1. cyclo[CCH(O)CHCHCHCH]* + * → cyclo[CCCH(O)CHCHCH]* + H* over Ru(101̄1): rev-vdW-DF2 length of the breaking C-H bond in the transition state 1.58 angstrom, imaginary frequency of the transition state (magnitude, rigid slab) 929 cm⁻¹, q_Bader(ads) at the TS -1.25 e, ΔE_ZPE‡ for the forward reaction -0.15 eV